gas-phase reaction Zr(NEtMe)4 + H2S → Zr(NEtMe)3(SH) + HNEtMe; r2SCAN-D4//PBE0-D3(BJ) (remark: not checked against measurements); reaction enthalpy at 298 K: -53.6 kJ mol⁻¹
gaseous Sb(NMe2)3, name: tris(dimethylamido)antimony; binary-encounter-Bethe (BEB) theory on Hartree-Fock orbitals with an ωB97M-V threshold (remark: not checked against measurements); total electron-impact ionization cross section at 8 eV: 0.0974 Å²; total electron-impact ionization cross section at 10 eV: 0.777 Å²; total electron-impact ionization cross section at 12 eV: 1.93 Å²; total electron-impact ionization cross section at 15 eV: 4.25 Å²; total electron-impact ionization cross section at 20 eV: 9.96 Å²; total electron-impact ionization cross section at 30 eV: 18.7 Å²
clean W(110) surface, reaction Hf(MeCp)2Me(OMe) → C14H19HfO* + H* (by C-H scission; Hf(MeCp)2Me(OMe) = methoxo(methyl)bis(methylcyclopentadienyl)hafnium), simulation cell cross-section 1.13 nm²; RPBE//r2SCAN+rVV10 (remark: not checked against measurements); reaction energy from the separated reactants to the adsorbed products: -0.22 eV
amorphous SiO2 surface with an OH density of 4.1 nm⁻², reaction O-H* + Ti(NMe2)4 → O-Ti(NMe2)3* + HNMe2 (Ti(NMe2)4 = tetrakis(dimethylamido)titanium), simulation cell cross-section 1.45 nm²; rev-vdW-DF2//r2SCAN+rVV10 (remark: not checked against measurements; one patch of a glass that a learned potential made; the slab has a lower form); reaction energy from the separated reactants to the adsorbed products: -1.23 eV; E(separated products) − E(separated reactants): -1.18 eV; product desorption energy: 0.04 eV
Ta(NH2)Br* → Ta(NH)Br* + H* on the N-terminated ε-TaN(10-11) surface; optB88-vdW//rev-vdW-DF2 (remark: this method puts whole depositions too far uphill); energy change of the surface reaction, each species adsorbed on its own: -1.06 eV
bare alpha-Al2O3 (0001), surface Al atom (bonded to 3 O, and to Cl of the adsorbate; 0.5 Å above the adsorbate-free surface's top heavy atom) beside the adsorbed product of the step HfCl4 → HfCl3* + Cl*, adsorbed at a surface density of 0.73 × 10¹⁴ per cm²; r2SCAN ΔSCF on r2SCAN+rVV10 geometries (remark: its lab check passed, but had no case like this; the product may have lower forms); Al 2p3/2 core-level shift with respect to the substrate line: -0.89 eV; initial-state contribution to the substrate-referenced aluminum 2p3/2 binding-energy shift: -1.19 eV; final-state contribution to the Al 2p3/2 core-level shift relative to the substrate peak: 0.30 eV
the gas-phase dissociative ionization e⁻ + GeH2(NCMe) → GeH(NCMe)⁺ + H + 2 e⁻, NCMe: acetonitrile; B2GP-PLYP-D3(BJ)//ωB97X-D3(BJ) (remark: not checked against measurements); 0 K thermochemical threshold energy: 8.92 eV
the gas-phase oxidative addition RhCp(CO) + CH3CH2I → Rh(C2H5)CpI(CO); PBE0-D3(BJ)//ωB97X-D3(BJ) (remark: the same calculation in ωB97M-V missed its lab check on transition metals' reaction enthalpies); enthalpy of reaction at 298 K: -194.7 kJ mol⁻¹
O vacancy near the interface of m-HfO2(001) on a-SiO2, 2.2 Å into the amorphous SiO2 from interface 1, total charge 0, reaction: Si-Si + H2O → Si-OH + H-Si; HISS (remark: one path at one site in one model; a route with other bond changes is lower; an end point may not be fully relaxed; not checked against measurements); apparent reaction barrier measured from the isolated neutral site and gaseous H2O: 1.62 eV
NiPdSi (No. 189), r2SCAN-optimized geometry; HSE06 + Boltzmann transport with a constant relaxation time (remark: the same calculation in r2SCAN missed its lab check on Hall coefficients for a constant mean free path; the mean Hall coefficient's sign depends on the scattering that is assumed); ordinary RH at 295 K (H ∥ a, low-field limit, negative if electron-like): 2.33 ×10⁻¹⁰ m³/C; ordinary part of the weak-field Hall coefficient at 295 K for H//c (RH < 0 if electron-like): -10.2 ×10⁻¹⁰ m³/C; low-field ordinary Hall constant at 295 K, averaged over field directions (positive if hole-like): -1.86 ×10⁻¹⁰ m³/C
the gas-phase dissociation PH2(OtBu) → PH(OtBu) + H; CCSD(T)//ωB97X-D3(BJ) (remark: not checked against measurements); bond dissociation energy D_0: 3.24 eV
the gas-phase dissociative ionization e⁻ + InO → In⁺ + O + 2 e⁻; ωB97M-V//ωB97X-D3(BJ) (remark: not checked against measurements); 0 K thermochemical threshold energy: 9.12 eV
hydroxylated (-111) surface of monoclinic HfO2 with 2.3 terminal and 2.3 bridging OH groups per nm², O atom (bonded to H and C; donating an H bond to O) of intact adsorbed EtCOOH, adsorbed at a surface density of 0.76 × 10¹⁴ per cm²; r2SCAN ΔSCF on r2SCAN+rVV10 geometries (remark: its lab check passed, but had no case like this; at best metastable, as a reacted form is lower); O 1s XPS binding energy referred to the vacuum level of the surface before adsorption and calibrated to a single measured peak: 538.19 eV; O 1s core-level shift with respect to the substrate line: 2.98 eV; initial-state contribution to the substrate-referenced oxygen 1s binding-energy shift: 1.52 eV; final-state contribution to the O 1s core-level shift relative to the substrate peak: 1.46 eV
interstitially incorporated Cu in amorphous Na2Si2O5, total charge 0, sample mean over the set of cells; PBEsol on r2SCAN geometries (remark: not checked against measurements; a learned potential made the glass; a lower path may be missing; charge or spin leaves the guest in some cells); Em for migration 10 Å away from the lowest-energy site: 1.17 eV
polar orthorhombic (Pca21) ZrO2 with Ba on 6.25% of the cation sites and compensating vacancies on 3.12% of the O sites, (001) film, +2% biaxial strain, Zr30Ba2O62 SQS cell, single domain, axis 1 = long axis, axis 3 ∥ P (fluorite reference); r2SCAN+rVV10 (remark: not checked against measurements); stiffness matrix element C44: 73 GPa; stiffness matrix element C55: 54 GPa; stiffness matrix element C66: 70 GPa
gaseous MnI(CO)4, name: tetracarbonyliodomanganese; r2SCAN-D4//ωB97X-D3(BJ) (remark: not checked against measurements; a ground state's spin is unsure); adiabatic IE: 9.23 eV
CdHfO3 (perovskite), space group R3c, zero stress, pseudocubic axes with a ≤ b ≤ c; PBEsol on r2SCAN+rVV10 geometries (remark: this method missed its lab check); optical dielectric constant along the a axis: 5.04; ε^∞_bb: 5.04; high-frequency relative permittivity parallel to the c axis: 5.04
Hg3NbF6 (P-31m), r2SCAN structure; r2SCAN+SOC + Boltzmann transport with a constant mean free path (remark: the same calculation in r2SCAN missed its lab check; without dispersion, so weakly bound layers or chains may lie too far apart; the mean Hall coefficient's sign depends on the scattering that is assumed; may not be converged; so anisotropic that a polycrystal's value can lie far from the mean; numerically unsure, as it hardly conducts in one direction); ordinary RH at 295 K (H ∥ a, low-field limit, negative if electron-like): -1.87 ×10⁻¹⁰ m³/C; ordinary part of the weak-field Hall coefficient at 295 K for H//c (RH < 0 if electron-like): -2.12 ×10⁻¹⁰ m³/C; low-field ordinary Hall constant at 295 K, averaged over field directions (positive if hole-like): -1.96 ×10⁻¹⁰ m³/C
monoclinic zirconium dioxide, Si_{Zr}-H_{i}, charge -1, C1 symmetry, local vibrational mode: the 2nd highest of 6, a bend or wag of H across its bond to Si; r2SCAN meta-GGA (remark: its lab check passed, but had no case like this); ²⁸Si→³⁰Si isotope shift of the harmonic frequency for the defect's Si atom: -2.9 cm-1; ¹⁶O → ¹⁸O isotope shift of the harmonic frequency for an O atom 1.63 Å from the defect Si atom: -9.3 cm-1
amorphous In-Ga-Zn-O (In:Ga:Zn = 3:1:1), Ga atom (neighbours O at 1.83, 1.83, 1.91 and 1.92 Å; H at 1.95 Å; nearest metal Ga at 3.04 Å; 1.95 Å from the defect) at interstitial H (charge 0; as H on metal; nearest metals In at 1.9 Å, Ga at 2.0 Å, Zn at 2.4 Å, In at 3.5 Å and Zn at 3.6 Å); HSE06 on r2SCAN geometries (remark: a learned potential made the glass; the structure isn't a minimum in HSE06; this form is never the stable one in HSE06); atomic s spin population ρs in the PAW sphere: -0.008 electrons; p component of the local spin magnetization in the PAW sphere: 0.001 electrons; d spin density integrated over the atom's PAW sphere: 0.017 electrons
chlorine at the [1-10] tilt Σ11 (113) symmetric coincidence-site-lattice grain boundary in FCC Ir, solute at the most compressed Ir site of the GB, 1 atom per 0.86 nm²; r2SCAN meta-GGA (remark: this method missed its lab check); segregation energy relative to a substitutional site in bulk Ir (negative = favorable segregation): -0.08 eV
an O vacancy holding one H in amorphous In-Ga-Zn oxide (In:Ga:Zn = 1:2:1), charge +1, with H bonded to In at 1.88 Å, In at 2.08 Å, and 2.77 Å from the nearest O; r2SCAN meta-GGA (remark: a learned potential made the glass; this method's wavenumbers just missed their lab check); highest H vibrational frequency in the harmonic approximation: 1390 cm-1; net Bader charge of H: -0.46 e
the gas-phase reaction BiEt → Bi + Et; a collision-limit estimate on ωB97M-V//PBE0-D3(BJ) (remark: not checked against measurements); log10 of an upper bound on the high-pressure rate constant in s⁻¹ at 200 °C: -0.2; log10 of an upper bound on the high-pressure rate constant in s⁻¹ at 300 °C: 2.7; log10 of an upper bound on the high-pressure rate constant in s⁻¹ at 400 °C: 4.7
amorphous In-Ga-Zn-O (In:Ga:Zn = 2:1:2), Zn atom (bonded to 4 O; 3.46 Å from the defect) at interstitial H (charge -1; as H on metal; nearest metals In at 1.9 Å, In at 2.0 Å, Zn at 3.1 Å, Zn at 3.2 Å and In at 3.3 Å); HSE06 on r2SCAN geometries (remark: such values missed their lab check; a learned potential made the glass; the structure isn't a minimum in HSE06; usually not the lowest form at this charge); ⁶⁷Zn C_Q: -25.3 MHz